First-principles data

Rh on In's site in bixbyite In2O3 (space group Ia-3) (charge +2, spin 1, on the In site with 6 O at a mean 2.18 Å, about Ci symmetry) was studied in DD-PBE0 on HSE06 geometries, where its total spin population on the In atoms equals 0.02 electrons, its total spin population on the O atoms equals 0.80 electrons and its total spin population on the Rh atoms equals 1.19 electrons.